Computed values

When NaHgAsS4 [I-4] is calculated with r2SCAN, the optical dielectric constant calculated with r2SCAN is 5.93.